Simulation summary

Within LAK on r²SCAN geometries, a Zn atom (neighbours O at 1.93, 1.96, 1.97 and 2.09 Å; nearest metal In at 3.00 Å; 2.29 Å from the defect) at interstitial H (charge +1; as a hydroxyl; nearest metals Zn at 2.3 Å, Ga at 2.4 Å, Zn at 2.8 Å, Zn at 2.9 Å and Zn at 3.1 Å) in reduced-density amorphous InGaZnO4 (ρ = 5.53 g cm⁻³) (remark: such values missed their lab check; a learned potential made the glass) is found to have a ⁶⁷Zn quadrupole coupling constant (C_Q) of 25.6 MHz and a quadrupole asymmetry parameter η of 0.73.